According to PBEsol, a free-standing 2D crystal of AsVSe₄ has a mean in-plane Young's modulus of the sheet of 61.13 N/m.